{"formula": "Y3PdAl3Si2", "sg": "P-62m", "xc": "HSEsol", "near-Fermi-level density of states (DOS, window half-width ≈ 0.2 eV) [states/eV per atom]": 0.327}
{"formula": "(100) BaZn2Sb2 surface", "sg": "P4/nmm", "case": "5.0 Å film", "xc": "r²SCAN+SOC", "remark": "doubtful: it includes the strain energy of another functional's geometry", "surface energy per unit area [J/m²]": 0.42}